Calculated properties

compound	symmetry	case	functional	remark	result
(110) MgSc4Ag5 surface	P4/mmm, #123	9.4 Å thin film	r²SCAN	-	density of states within about 0.2 eV of the Fermi level 0.840 states/eV per atom
BeHgZnS3	Imm2	Sb substituting for S (next to 2 Be), 1 in 15	GGA-PBEsol	-	net spin moment of the cell 1 μB; largest spin moment on one atom 0.142 μB
VPd9Sn2	P4/mmm, #123	Si(Sn), sublattice concentration 1/4	MS-PBEl	-	density of states within about 0.4 eV of the Fermi level 0.529 states/eV per atom; spin polarisation near the Fermi level 24.01 %; largest spin moment on one atom 1.505 μB
CuAgCdGeTe4	C2, #5	-	ωB97X	doubtful: it includes the strain energy of another functional's geometry	energy of mixing from Cu2CdGeTe4 and Ag2CdGeTe4 in the I-42m structure 0.996 meV/atom
IrBiO4	-	(001) film, about 7 Å thick (on the ordered crystal's own axes), with Sb for the outermost Bi	r²SCAN	doubtful	calculated band gap 0.00 eV
Zr2Ti2VN5	R-3m, #166	Sn(Zr), sublattice concentration 1/8	r²SCAN	doubtful: the cells may differ in a second way, such as a distortion that only some of them made, so their differences needn't come from the stated change	density of states within about 0.4 eV of the Fermi level 0.431 states/eV per atom
TiW7	P4/mmm	Hf substituting for Ti, 1 in 4	PBEsol+DMFT	-	largest lasting moment of a d shell in the paramagnet 0.056 μB; largest instantaneous moment of a d shell 1.581 μB
HfZrCoSi2	C2/m, #12	-	r²SCAN	-	volume 15.6 Å³ per atom
Ir3Sn	P4/mmm, #123	-	r²SCAN	-	volume 15.5 Å³ per atom
(11-20) MgZnGa surface	P-6m2, #187	8.7 Å thin film	PBEsol+D3(BJ)	doubtful	density of states within about 0.2 eV of the Fermi level 0.439 states/eV per atom
3R-AgAlO2	-	-	r²SCAN	-	onset of strong absorption (10 per μm) 3.351 eV; reflectance at 589 nm 17.63 %; refractive index at 589 nm 2.448; extinction coefficient at 589 nm 0.000; refractive index at 193 nm 0.954; extinction coefficient at 193 nm 1.124
ordered CdS0.125Se0.875	P3m1, #156	Vac(Cd)× (site 6 of 8), supercell size: 48 atoms	HSE	doubtful: the moment doesn't fit the electron count, so bands are partly filled on this k-mesh	calculated widest gap near the Fermi level 1.089 eV; calculated gap between filled and empty levels 0.000 eV; net spin moment of the cell 0.500 μB; largest spin moment on one atom 0.112 μB
Gd5Se2O10Br3	C2/m, #12	-	HISS	-	calculated widest gap near the Fermi level 5.505 eV; calculated gap between filled and empty levels 5.505 eV; largest spin moment on one atom 6.937 μB
MgZnGeO4	Cm, #8	-	SevenNet-0+D3(BJ) (machine-learned potential)	-	shear modulus (Hill average) 27.36 GPa; Young's modulus (Hill average) 74.99 GPa; highest zone-centre vibration of the computed cell 934.2 cm⁻¹; Poisson's ratio (Hill average) 0.371; longitudinal speed of sound in a polycrystal 5.461 km/s; transverse speed of sound in a polycrystal 2.476 km/s
Cd5HgSe4Te2	Cm, #8	Vac(Se)× (site 4 of 4), 36-atom simulation cell, with respect to the elemental phases	GGA-PBEsol	-	defect formation energy 2.58 eV
AuInCr4S8	F-43m, #216	Cr(i)×, 28-atom simulation cell, with respect to the elemental phases	r²SCAN	-	defect formation energy 2.05 eV
eta-Ti4Ni2O	-	Pt(Ni), sublattice concentration 1/8	HSE	-	density of states within about 0.4 eV of the Fermi level 0.409 states/eV per atom; spin polarisation near the Fermi level -0.65 %; net spin moment of the cell 8.092 μB; largest spin moment on one atom 0.538 μB
CaSi3	I4/mmm	Bi substituting for Si (site 2 of 2), 1 in 48	r2SCAN+D3(BJ)-ATM	-	substitution energy 0.86 eV
CrRh2	P6_3/mmc, #194	-	PET-OMat-S (machine-learned potential)	-	elastic constant C44 106.7 GPa; Poisson's ratio (Hill average) 0.263; longitudinal speed of sound in a polycrystal 6.244 km/s; transverse speed of sound in a polycrystal 3.539 km/s; elastic Debye temperature 494.1 K
(100) RhAu8 surface	I4/mmm, #139	8.6 Å thin film	HSE	doubtful	work function 4.98 eV
(010) Cd3Hg2Se2Te3 surface	Cm, #8	4.5 Å thin film	PET-MAD-S 1.6 (machine-learned potential)	-	surface energy 0.21 J/m²
(110) ScZr4Cu surface	P4/mmm, #123	4.5 Å thin film	vdW-DF-cx	-	density of states within about 0.2 eV of the Fermi level 1.432 states/eV per atom
SnHfNb2S8	P2/m	neutral Sn-on-Nb antisite (site 1 of 2), 24-atom cell	rVV10	-	density of states within about 0.4 eV of the Fermi level 0.405 states/eV per atom
KMgSbCl6	P312	Ge substituting for Sb, 16.7% Ge	r²SCAN	-	net spin moment of the cell 1 μB; largest spin moment on one atom 0.291 μB
half-Heusler MgNiSb	-	In(Mg), sublattice concentration 1/8	rSCAN	-	density of states within about 0.4 eV of the Fermi level 0.428 states/eV per atom
LaZnAsN	P63mc	-	PET-OMAD-S (machine-learned potential)	-	volume 20.3 Å³ per atom
CoCuF6	R-3, #148	Ni(Co), sublattice concentration 1/4	r2SCAN+rVV10	doubtful	net spin moment of the cell 14.99 μB; largest spin moment on one atom 3.212 μB
Ba3Pb5	Cmcm	(110) surface, 14.0 Å film	r²SCAN	-	surface energy 0.44 J/m²
PdZn5	Amm2	(010) surface, 8.4 Å film	GGA-PBEsol	-	density of states within about 0.2 eV of the Fermi level 0.321 states/eV per atom
(100) AuCu3 surface	I4/mmm, #139	3.7 Å thin film	EAM (force field)	-	surface energy 1.50 J/m²
CoSe	P-3m1, #164	-	r2SCAN+rVV10	-	density of states within about 0.4 eV of the Fermi level 0.932 states/eV per atom
CaZrF6	Cmme, #67	Ca(Zr)×, supercell size: 32 atoms	HSE	doubtful: the cell's symmetry or starting geometry may have kept it from a lower structure	calculated widest gap near the Fermi level 7.369 eV; calculated gap between filled and empty levels 0.355 eV; largest spin moment on one atom 0.403 μB